DFT results

- trigonal B₂InN₃ [P3m1], uniaxial strain ∥ [0001]: -3.6%: DFT-PBEsol hole mass (harmonic mean over directions) 1.081 m_e
- zinc-blende AlAs [F-43m], +2.4% uniaxial strain along [001]: DFT (LDA) hole mass (harmonic mean over directions) 0.231 m_e, energy relative to the unstrained cell 3.057 meV/atom, uniaxial stress, positive in tension 1.898 GPa
- rhombohedral PZT 50/50 (Pb₂ZrTiO₆) [R3m]: DFT (LDA) hole mass (harmonic mean over directions) 0.584 m_e
- rhombohedral Ga₃InP₄ [R3m]: LAK hole mass (harmonic mean over directions) 0.313 m_e
- orthorhombic GaN₃ScY [Imm2], at a pressure of 5 GPa: DFT (LDA) hole mass (harmonic mean over directions) 0.523 m_e
- Sr2ZrTiO6 [Pmm2]: DFT-r2SCAN (remark: doubtful) hole mass (harmonic mean over directions) 1.368 m_e
- trigonal S₂Se₄Sn₃ [P3m1], uniaxial strain ∥ [11̄00]: +1.5%, transverse dimensions constant: PBE+D3(BJ) hole mass (harmonic mean over directions) 0.710 m_e, energy relative to the unstrained cell 1.786 meV/atom, uniaxial stress, positive in tension 1.575 GPa
- trigonal MgO₂Zn [P3m1], under biaxial strain of +1% in the (101̄0) plane: PBE+D3 (remark: doubtful) hole mass (harmonic mean over directions) 0.760 m_e
- Sr2HfZrO6 [P21/c], +1.6% biaxial strain in the (001) plane: DFT (LDA) (remark: doubtful) hole mass (harmonic mean over directions) 6.364 m_e
- baddeleyite-type hafnia, (100) in-plane biaxial strain of +3%, no out-of-plane cell relaxation: DFT-PBE (remark: doubtful) hole mass (harmonic mean over directions) 3.867 m_e
- ZrSnS2Se2 [P3m1]: DFT (LDA) (remark: doubtful: the gap is so narrow that the bands may be inverted) hole mass (harmonic mean over directions) 0.564 m_e
- AlB3N3P [Pmm2]: PBE+D3(BJ) hole mass (harmonic mean over directions) 0.792 m_e
- orthorhombic O₁₃Pb₄Sb₂Zr₂ [Imm2], uniaxial strain ∥ [100]: -2.4%: DFT-r2SCAN (remark: doubtful) hole mass (harmonic mean over directions) 0.962 m_e
- In3Ga3Al2N8 [Cm], +1.5% biaxial strain in the (100) plane: DFT-PBE hole mass (harmonic mean over directions) 0.374 m_e, energy relative to the unstrained cell 5.599 meV/atom, mean in-plane stress, positive in tension 4.486 GPa
- WMo3Te8 [Imm2]: LAK (remark: doubtful) hole mass (harmonic mean over directions) 0.626 m_e
- monoclinic SSe₈TeZn₁₀ [Cm], under biaxial strain of -3% in the (001) plane: TPSS (remark: doubtful) hole mass (harmonic mean over directions) 0.313 m_e